Simulation summary

Ga-Zn-O in the amorphous phase (Ga:Zn at. ratio 1:2), Ga atom (neighbours O at 1.84, 1.87, 1.88 and 1.88 Å; nearest metal Zn at 2.87 Å; 2.49 Å from the defect) at interstitial H (charge +1; as a hydroxyl; nearest metals Zn at 2.3 Å, Zn at 2.4 Å, Ga at 2.5 Å, Zn at 2.8 Å and Zn at 3.0 Å) by HSE06 ΔSCF on r2SCAN geometries (remark: not checked against measurements; a learned potential made the glass; without the cell's charged background, about 0.2 eV higher per unit of positive charge) → ΔEB(Ga 2p) with respect to the pristine-film Ga average 0.38 eV
GaN(11̄00)–SiO₂ interface structure, Ga atom (bonded to 1 H at 1.54 Å and 3 N at 1.96 to 2.01 Å; bonded to the added H; 0.7 Å into the GaN from the interface) at an N vacancy with added 2 H (charge +1; 0.3 Å into the amorphous SiO2 from the interface) in a stack by HSE06 ΔSCF (remark: atoms' shifts narrowly missed their lab check; one small model of the interface; atoms move off their sites; a lower structure may be missing) → Ga 2p core-level shift relative to the same atom in the defect-free structure 0.06 eV
amorphous-phase Ga₂O₃, Ga atom (with a share of the trapped electrons; neighbours O at 1.88, 1.94 and 1.94 Å; nearest metal Ga at 2.41 Å; 3.41 Å from the defect) at interstitial H (charge -1; as a hydroxyl; nearest metals Ga at 2.4 Å, Ga at 2.5 Å, Ga at 2.7 Å, Ga at 3.3 Å and Ga at 3.3 Å) by HSE06 ΔSCF on r2SCAN geometries (remark: not checked against measurements; a learned potential made the glass; metals trap two of the electrons; includes a lasting rearrangement of the glass; without the cell's charged background, about 0.2 eV higher per unit of positive charge) → ΔEB(Ga 2p) with respect to the pristine-film Ga average -0.78 eV
amorphous In-Ga oxide (In:Ga = 3:1), Ga atom (neighbours O at 1.89, 1.90, 1.92, 2.10 and 2.19 Å; H at 1.88 Å; nearest metal Ga at 3.03 Å; 1.88 Å from the defect) at an O vacancy holding one H (charge -1; as H on metal; the missing O was bonded to 3 In and 1 Ga; nearest metals In at 1.9 Å, In at 2.0 Å, Ga at 2.1 Å, In at 2.7 Å and Ga at 3.7 Å) by r2SCAN ΔSCF (remark: not checked against measurements; a learned potential made the glass; it may ionize in a larger cell; metals trap two of the electrons, and in HSE06 such forms are almost never as stable as charge +1; without the cell's charged background, about 0.2 eV higher per unit of positive charge) → ΔEB(Ga 2p) with respect to the pristine-film Ga average -0.04 eV
amorphous In-Ga-Zn oxide (In:Ga:Zn = 1:2:1), Ga atom (with a share of the trapped electrons; neighbours O at 1.90, 1.93, 2.12 and 2.31 Å; nearest metal Ga at 2.70 Å; 1.53 Å from the defect) at an O vacancy (charge 0; the missing O was bonded to 1 In and 2 Ga; nearest metals Ga at 1.5 Å, Ga at 1.6 Å, In at 2.3 Å, Zn at 2.9 Å and Zn at 2.9 Å) by r2SCAN ΔSCF (remark: not checked against measurements; a learned potential made the glass) → ΔEB(Ga 2p) with respect to the pristine-film Ga average -0.30 eV
amorphous Al2O3 on amorphous InGaZn4O7, Ga atom (bonded to 4 O at 1.82 to 1.90 Å; 3.2 Å from the defect's centre; 3.5 Å into the amorphous InGaZn4O7 from the interface) at an O vacancy with added N (charge +2; spin moment 1 μB; 0.6 Å into the amorphous InGaZn4O7 from the interface) in a stack by r2SCAN ΔSCF on HSE06 geometries (remark: atoms' shifts narrowly missed their lab check; one small model of the interface; the mean of any spin-split line; includes a wider rearrangement of the stack) → Ga 2p core-level shift relative to the same atom in the defect-free structure 0.14 eV
In-Ga-Zn oxide (amorphous, 2:3:1 metal atomic ratio), Ga atom (neighbours O at 1.83, 1.86, 1.87 and 1.93 Å; nearest metal In at 2.90 Å), defect-free quenched configuration #3 by HSE06 ΔSCF on r2SCAN geometries (remark: not checked against measurements; a learned potential made the glass) → ΔEB(Ga 2p) with respect to the pristine-film Ga average -0.19 eV
In-Ga-O in the amorphous phase (In:Ga at. ratio 1:2), Ga atom (neighbours O at 1.80, 1.81, 1.83 and 1.93 Å; nearest metal Ga at 2.82 Å; 2.68 Å from the defect) at an O vacancy (charge +2; the missing O was bonded to 2 Ga; nearest metals Ga at 1.9 Å, Ga at 2.7 Å, Ga at 2.8 Å, In at 2.8 Å and Ga at 3.1 Å) by r2SCAN ΔSCF (remark: not checked against measurements; a learned potential made the glass; without the cell's charged background, about 0.2 eV higher per unit of positive charge) → ΔEB(Ga 2p) with respect to the pristine-film Ga average 0.05 eV
Ga-Zn-O in the amorphous phase (Ga:Zn at. ratio 2:1), Ga atom (with a share of the trapped electrons; neighbours O at 1.85, 1.93 and 2.05 Å; nearest metal Zn at 2.54 Å; 1.77 Å from the defect) at an O vacancy holding one H (charge -1; as H on metal; the missing O was bonded to 2 Ga and 2 Zn; nearest metals Ga at 1.8 Å, Zn at 2.1 Å, Zn at 2.1 Å, Ga at 2.4 Å and Ga at 3.3 Å) by HSE06 ΔSCF on r2SCAN geometries (remark: not checked against measurements; a learned potential made the glass; metals trap two of the electrons; includes a lasting rearrangement of the glass; without the cell's charged background, about 0.2 eV higher per unit of positive charge) → ΔEB(Ga 2p) with respect to the pristine-film Ga average -0.78 eV
In-Ga-O in the amorphous phase (In:Ga at. ratio 2:1), Ga atom (neighbours O at 1.83, 1.86, 1.87 and 1.89 Å; nearest metal Ga at 3.07 Å; 1.77 Å from the defect) at an O vacancy (charge +2; the missing O was bonded to 3 In and 1 Ga; nearest metals Ga at 1.8 Å, In at 2.1 Å, In at 2.1 Å, In at 2.6 Å and Ga at 3.8 Å) by r2SCAN ΔSCF (remark: not checked against measurements; a learned potential made the glass; includes a lasting rearrangement of the glass; without the cell's charged background, about 0.2 eV higher per unit of positive charge) → ΔEB(Ga 2p) with respect to the pristine-film Ga average 0.03 eV
Al₂O₃-covered, cation-terminated In₀.₅Ga₀.₅As(001), Ga atom (bonded to 1 O at 1.83 Å and 2 As at 2.45 to 2.47 Å; 3.2 Å from the defect's centre; 0.6 Å into the In0.5Ga0.5As from the interface) at an O vacancy (charge 0; 0.8 Å into the amorphous Al2O3 from the interface) in a stack by PBEsol ΔSCF on HSE06 geometries (remark: atoms' shifts narrowly missed their lab check; one small model of the interface; the alloy is an ordered stand-in; atoms move off their sites) → Ga 2p core-level shift relative to the same atom in the defect-free structure 0.09 eV, Ga 2p ΔBE, initial-state part (with defect minus without, same atom) 0.40 eV, contribution of final-state screening to the gallium 2p XPS shift compared with the same atom without the defect -0.31 eV
Ga-Zn-O in the amorphous phase (Ga:Zn at. ratio 5:1), Ga atom (with a share of the trapped electrons; neighbours O at 1.88, 1.95, 2.03 and 2.09 Å; nearest metal Ga at 2.41 Å; 2.56 Å from the defect) at interstitial H (charge -1; as a hydroxyl; nearest metals Ga at 2.4 Å, Ga at 2.6 Å, Ga at 2.7 Å, Zn at 3.0 Å and Ga at 3.2 Å) by HSE06 ΔSCF on r2SCAN geometries (remark: not checked against measurements; a learned potential made the glass; metals trap two of the electrons; without the cell's charged background, about 0.2 eV higher per unit of positive charge) → ΔEB(Ga 2p) with respect to the pristine-film Ga average -0.63 eV
Al2O3 on Al0.25Ga0.75N(0001), Ga atom (bonded to 1 O at 1.88 Å, 2 N at 1.91 Å and 1 F at 1.92 Å; bonded to the added F; 0.8 Å into the Al0.25Ga0.75N from the interface at the Ga face (0001) of Al0.25Ga0.75N) at an N vacancy with added F (charge 0; 0.6 Å into the Al0.25Ga0.75N from the interface at the Ga face (0001) of Al0.25Ga0.75N) in a stack by r2SCAN ΔSCF on HSE06 geometries (remark: atoms' shifts narrowly missed their lab check; one small model of the interface; the glass has partly ordered) → Ga 2p core-level shift relative to the same atom in the defect-free structure 0.61 eV
amorphous-phase InGaZnO₄, Ga atom (neighbours O at 1.90, 1.90, 1.94 and 2.03 Å; H at 1.66 Å; nearest metal Ga at 2.82 Å; 1.66 Å from the defect) at an O vacancy holding one H (charge -1; as H on metal; the missing O was bonded to 2 Ga and 1 Zn; nearest metals Ga at 1.4 Å, Zn at 1.9 Å, Ga at 2.3 Å, Ga at 3.0 Å and Zn at 3.4 Å) by HSE06 ΔSCF on r2SCAN geometries (remark: not checked against measurements; a learned potential made the glass; it may ionize in a larger cell; metals trap two of the electrons, and in HSE06 such forms are almost never as stable as charge +1; without the cell's charged background, about 0.2 eV higher per unit of positive charge) → ΔEB(Ga 2p) with respect to the pristine-film Ga average -0.23 eV
Ga-Zn-O in the amorphous phase (Ga:Zn at. ratio 1:1), Ga atom (neighbours O at 1.82, 1.84, 1.85 and 1.85 Å; nearest metal Ga at 2.94 Å; 2.8 Å from the defect) at interstitial H (charge +1; as a hydroxyl; nearest metals Ga at 2.4 Å, Zn at 2.7 Å, Ga at 2.8 Å, Zn at 2.8 Å and Ga at 3.4 Å) by LAK ΔSCF on r2SCAN geometries (remark: not checked against measurements; a learned potential made the glass; without the cell's charged background, about 0.2 eV higher per unit of positive charge) → ΔEB(Ga 2p) with respect to the pristine-film Ga average 0.29 eV
In-Ga-O in the amorphous phase (In:Ga at. ratio 1:5), Ga atom (with a share of the trapped electrons; neighbours O at 1.87 and 1.92 Å; H at 1.69 Å; nearest metal Ga at 2.47 Å; 1.69 Å from the defect) at an O vacancy with one H 2.8 Å away (charge -1; as H on metal; the missing O was bonded to 3 Ga; the metals nearest to the vacant site are Ga at 1.5 Å, Ga at 1.7 Å, Ga at 2.2 Å, Ga at 3.2 Å and Ga at 3.3 Å) by r2SCAN ΔSCF (remark: not checked against measurements; a learned potential made the glass; metals trap two of the electrons, and in HSE06 such forms are almost never as stable as charge +1; without the cell's charged background, about 0.2 eV higher per unit of positive charge) → ΔEB(Ga 2p) with respect to the pristine-film Ga average -0.46 eV